At the r2SCAN level, Gd-doped zinc-blende Al0.83Sc0.17N (8.33% of cations replaced) (stress-free, one quasi-random Al36Sc8Gd4N48 cell) (remark: not checked against measurements) shows a lattice constant a of 4.532 Å.